With r2SCAN+rVV10, we obtain for wurtzite AlN with C replacing N at the 180° domain wall on (10-10) (IDB*-type zigzag wall, +2% biaxial c-plane strain, defect charge -1, wall area per defect 93 Å²) a shortest bond of C (at its best place at the wall) of 1.90 Å, a Bader charge of C (at its best place at the wall) of -3.10 e, a shortest bond of C (in its preferred domain) of 1.91 Å and a Bader charge of C (in its preferred domain) of -3.09 e.